DFT results

Task: estimate the r2SCAN result for an O atom (bonded to 2 In and 2 Zn; 3.44 Å from the defect) at an O vacancy with one H 2.4 Å away (charge -1; as H on metal; the missing O was bonded to 1 In and 2 Zn; the metals nearest to the vacant site are Zn at 1.5 Å, Zn at 1.6 Å, In at 2.4 Å, Zn at 2.8 Å and Zn at 2.9 Å) in amorphous In-Ga-Zn-O (In:Ga:Zn = 5:1:6) (remark: not checked against measurements; a learned potential made the glass; it may ionize in a larger cell; metals trap two of the electrons, and in HSE06 such forms are almost never as stable as charge +1; without the cell's charged background, about 0.2 eV higher per unit of positive charge; with the core hole its sign may differ).
Answer: initial-state O 1s core-level binding energy shift relative to the O average in the defect-free film 0.23 eV and initial-state chemical shift of the O 1s XPS binding energy from the same atom's defect-free value -0.10 eV